Computed values

hexagonal Y2Ir3Ga (P63/mmc, no. 194), Zn replacing Ga, 1 out of 6 by DFT-PBEsol => density of states within about 0.4 eV of the Fermi level 0.681 states/eV per atom
Sc2Pd3Sn2 (R3m), (11-20) surface, 9.1 Å film by hybrid DFT (HSE06) (remark: doubtful: it includes the strain energy of another functional's geometry) => surface energy 1.29 J/m2
tetragonal SrMoNiP2 (I-4m2, no. 119), neutral Ni self-interstitial, 25-atom cell, chemical potentials of the pure elements by hybrid DFT (HSE06) (remark: doubtful: it includes the strain energy of another functional's geometry) => formation energy 1.19 eV
monoclinic CaYAgS3 (P21/m, no. 11) by DFT-PBEsol => hole mass (harmonic mean over directions) 0.555 m_e